## pristine Cu(111), surface Cu atom (bonded to 9 Cu, and to N of the adsorbate; 0.2 Å above the adsorbate-free surface's top heavy atom) beside intact adsorbed HNEtMe, surface concentration Γ = 1.14 nm⁻²
r²SCAN+rVV10 results
d_min(Cu–Cu): 2.54 angstrom
maximum bond distance r_max(Cu–Cu): 2.62 angstrom
r(Cu_surf–N_ads): 2.13 angstrom